Q: What does transition-state theory on r2SCAN+rVV10 (no better than guessing on published processes) give for the initial uptake of tricarbonyl(1,3-cyclohexadiene)ruthenium after the inhibitor acetic acid (100 Pa; a full layer wherever it stays) on pair of bare Ru(0001) and, as its reference, amorphous SiO<sub>2</sub> with 4.1 OH/nm² (precursor partial pressure 10 Pa) (remark: this method missed its lab check on sticking probabilities; first steps on ideal surfaces, not a film's selectivity; one patch of a glass that a learned potential made; the slab has a lower form; this approach missed its lab check on selectivity; uptake on Ru(0001) is rough)?
A: The decadic logarithm of the uptake rate ratio r(Ru(0001))/r(SiO<sub>2</sub>) at 150 °C is -13.7 and the decadic logarithm of the uptake rate ratio r(Ru(0001))/r(SiO<sub>2</sub>) at 250 °C is -11.8.